formula & system & functional & remark & molecular adsorption energy (negative if bound) [eV] \\
\hline
monoclinic ZrO$_{2}$(-111), hydroxylated (4.5 bridging OH per nm²) & MoO2Cl2 adsorbed on a full inhibitor layer of trimethoxy(propyl)silane (bound by Si(nPr)(OMe)3 + H* → SiC5H13O2* + CH4O; 2.3 per nm²), slab cell with a surface area of 1.33 nm² & r2SCAN+rVV10 & not checked against measurements; includes a rearrangement of the surface & -0.37 \\
amorphous Ta2O5 with 4.7 OH per nm², carrying the product of O-H* + MoF6 → O-MoF5* + HF & H2 adsorbed, 1.27 nm² cell & HSE06-D3(BJ)//r2SCAN+rVV10 & not checked against measurements; one patch of a glass that a learned potential made; the precursor's own reaction is doubtful; the slab has a lower form & -0.11 \\
wz-CoO(0001) with 5.7 bridging OH nm⁻², as a model of the native oxide on cobalt & MoO2Cl2 adsorbed, slab cell with a surface area of 1.40 nm² & HSE06-D3(BJ)//r2SCAN+rVV10 & not checked against measurements; includes a rearrangement of the surface & -3.09 \\
clean W(110) surface & HfCl4 adsorbed on a full inhibitor layer of methanethiol (bound by MeSH → CH3S* + ½ H2; 8.1 per nm²), slab cell with a surface area of 1.48 nm² & rev-vdW-DF2//r2SCAN+rVV10 & not checked against measurements & -0.39 \\
pristine TiN(100) & RuO4 adsorbed on a full inhibitor layer of ethanol (bound by EtOH → C2H5O* + ½ H2; 6.7 per nm²), less one molecule per cell,, slab cell with a surface area of 1.78 nm² & rev-vdW-DF2//r2SCAN+rVV10 & not checked against measurements & -5.25 \\
methyl-functionalized amorphous SiO$_{2}$ (model of SiOCH) with 2.8 Si-CH$_{3}$/nm² and 1.4 OH/nm² & bis(ethylcyclopentadienyl)ruthenium adsorbed on a full inhibitor layer of acetic acid (bound by AcOH + OH* → C2H3O2* + H2O; 0.7 per nm²), slab cell with a surface area of 1.45 nm² & rev-vdW-DF2//r2SCAN+rVV10 & not checked against measurements; one patch of a glass that a learned potential made; the slab may have a lower form & -0.62 \\
Cl-covered m-HfO$_{2}$(-111) (terminal: 2.3 nm⁻², bridging: 6.9 nm⁻²) & bis(ethylcyclopentadienyl)ruthenium adsorbed, slab cell with a surface area of 1.31 nm² & optB88-vdW//r2SCAN+rVV10 & not checked against measurements; includes the strain of a crowded layer & -0.88 \\
clean Ru(0001) surface & HfCl4 adsorbed on a full inhibitor layer of pentanenitrile (bound by BuCN → C5H8N* + ½ H2; 2.5 per nm²), less one molecule per cell,, slab cell with a surface area of 1.57 nm² & rev-vdW-DF2//r2SCAN+rVV10 & not checked against measurements & -3.05 \\
amorphous Al$_{2}$O$_{3}$ with 7.2×10¹⁴ OH/cm² & tricarbonyl(trimethylenemethane)ruthenium adsorbed on a full inhibitor layer of acetylacetone (enol) (bound by Hacac + OH* → C5H7O2* + H2O; 3.6 per nm²), less one molecule per cell,, slab cell with a surface area of 1.11 nm² & ωB97M-V//r2SCAN+rVV10 & not checked against measurements; one patch of a glass that a learned potential made; the slab has a lower form & -0.52 \\
clean Mo(110) surface & Mo(CO)6 adsorbed on a full inhibitor layer of ethanol (bound by EtOH → C2H5O* + ½ H2; 5.9 per nm²), slab cell with a surface area of 1.54 nm² & optB88-vdW//r2SCAN+rVV10 & not checked against measurements & -0.57 \\
clean Cu(111) surface & (dimethylamino)dimethyl(3,3,3-trifluoropropyl)silane adsorbed, slab cell with a surface area of 0.88 nm² & optB88-vdW//r2SCAN+rVV10 & not checked against measurements; crowded by its periodic images & -1.02 \\
amorphous TiO$_{2}$ with 4.1×10¹⁴ OH/cm² & bis(ethylcyclopentadienyl)ruthenium adsorbed on a full inhibitor layer of bis(dimethylamino)dimethylsilane (bound by SiMe2(NMe2)2 + H* → SiC4H12N* + C2H7N; 2.0 per nm²), less one molecule per cell,, slab cell with a surface area of 1.46 nm² & HSE06-D3(BJ)//r2SCAN+rVV10 & not checked against measurements; one patch of a glass that a learned potential made & -1.16 \\
a-Si$_{3}$N$_{4}$ surface at coverages of 4.3 nm⁻² for F and 4.3 nm⁻² for NH & (cyclopentadienyl)tris(dimethylamido)hafnium adsorbed, slab cell with a surface area of 1.16 nm² & r2SCAN+rVV10 & not checked against measurements; one patch of a glass that a learned potential made; the adsorbed molecule has a nearly broken bond; the slab has a lower form & -1.12 \\
model native oxide of Mo: a-MoO$_{3}$, 4.1 OH nm⁻² & tetrakis(ethylmethylamido)hafnium adsorbed, slab cell with a surface area of 1.46 nm² & rev-vdW-DF2//r2SCAN+rVV10 & not checked against measurements; an electron probably moves on adsorption; one patch of a glass that a learned potential made & -1.84 \\
clean TiSi$_{2}$(001) with the C54 structure & Mo(CO)6 adsorbed, slab cell with a surface area of 1.57 nm² & optB88-vdW//r2SCAN+rVV10 & not checked against measurements; includes a rearrangement of the surface; the adsorbed molecule has a nearly broken bond; the slab has a lower form & -2.78 \\
AlN(0001) with θ(NH$_{2}$) = 0.75 and θ(NH$_{3}$) = 0.25 per top-layer Al atom & bis(acetylacetonato)dicarbonylruthenium adsorbed, slab cell with a surface area of 1.00 nm² & ωB97M-V//r2SCAN+rVV10 & not checked against measurements; crowded by its periodic images; the polar slab has an unscreened field & -0.82 \\